First-principles data

| formula | space group | system | method | remark | net magnetization [Bohr magnetons per atom] |
|---|---|---|---|---|---|
| rutile nickelous fluoride | - | - | DFT (r2SCAN) | - | 0.0 |
| ZnCoS2 | P-4m2 | - | hybrid DFT (HSE06) | - | 0.0 |
| ZrMn₆GaPb₅ | P6̄m2 | in the ZrMn₆GaGe₅ lattice | DFT (r2SCAN) | - | 0.9 |
| MnPt₂ | Pnma | - | DFT (r2SCAN) | - | 0.0 |
| MgMn4Se2Te3 | I-4m2 | spins ferromagnetic | DFT (r2SCAN) | - | 2.0 |
| Dy₄SnSiS₂ | I4̄m2 | - | DFT-PBEsol | - | 2.4 |
| URh2Si2 | Fmmm | +2.25% biaxial strain in the (110) plane | hybrid DFT (HSE06) | - | 0.0 |
| Co₅PtCu | I4mm | - | DFT-PBEsol | - | 1.2 |
| CrTi₂MoN₄ | R3m | in the CrTi₂ZrN₄ lattice | OFR2 | - | 0.2 |
| MgMn2Hg2Te5 | Cm | - | DFT (r2SCAN) | - | 1.0 |
| ScCo₂NbO₆ | R3 | - | PBE+U | - | 0.0 |
| MoAg₄ | I4/m | - | vdW-DF2 | - | 0.6 |
| NbVSe4 | Pm | - | DFT (r2SCAN) | - | 0.3 |
| MnFe₃C₄ | Pmm2 | in the MnFe₃B₄ lattice | DFT (r2SCAN) | doubtful: a control may not isolate what it is meant to, or may not be quite as described | 0.6 |
| Cr₄Cu₂CN | Pmm2 | - | DFT-PBEsol | - | 0.0 |
| Cd₅CrNi₂O₈ | P4/mmm | in the Mg₅CrNi₂O₈ lattice | DFT (r2SCAN) | - | 0.5 |
| Co4Pd3Fe2 | C2/m | - | hybrid DFT (HSE06) | - | 1.7 |
| HfZrVS₆ | R3 | - | optB88-vdW | - | 0.1 |
| Sr₂CaRuO₆ | I4/m | -1.6% (001) biaxial strain | DFT-PBEsol | - | 0.2 |
| HoLa₂O₄Cl | P4/mmm | - | DFT (r2SCAN) | - | 0.5 |
| HfFe₅ | F4̄3m | +2% (001) biaxial strain, out-of-plane dimension fixed | WC | - | 1.7 |
| copper trifluoride | C2/m | +3% shear, axes [010] and [001] | r2SCAN+D3(BJ) | - | 0.5 |
| LiMn3O6 | C2/m | - | PBEsol+U+SOC | - | 1.0 |
| Ti₆Fe₂Co₃Ir | I4mm | -3% (110) biaxial strain | DFT (r2SCAN) | - | 0.3 |